Simulation summary

We ran PET-OMat-S (machine-learned potential) on orthorhombic Pb2CdSnTe4 (Imma, #74) (Imma site ordering, fraction of unlike pairs = 46%) and found that its volume is 33 Å^3/atom.